Crystal; Symmetry; System; Functional; Remark; Surface energy [J m-2]
Ba3Mn2O8 (barium hypomanganate); R-3m, rhombohedral; (01-18) slab; r²SCAN; -; 0.61
HoRhSn; P-62m; (30-32) surface; r²SCAN; -; 1.27
scheelite-type europium(II) molybdate; -; (112) slab; r2SCAN+U+rVV10; -; 0.84
MgZrIn; Amm2, orthorhombic; (115) slab; r²SCAN; -; 1.36
Y16Mo15O44(AsO4); P-1, triclinic; (112) slab; r2SCAN+U; -; 1.51
Pt2Si3; P63/mmc; (0001) surface; r²SCAN; -; 1.29
Pd7Ag2; P-31m; (10-10) surface; RPBE; -; 1.11
Ti8C4O3; C2/m, monoclinic; (20-1) slab; r²SCAN; -; 1.66
La7GaTi8Sb8O48; P312; (10-10) surface; PBEsol; may be polar; 1.33
Li3Al2; R-3m, rhombohedral; (01-12) slab; r²SCAN; -; 0.88
MnGa3(NO2)4(NO3)16; P1; (110) surface; r2SCAN+rVV10; perhaps lowered by a distortion; 0.24
Mo3Ir5; Amm2; (001) surface; r²SCAN; -; 2.89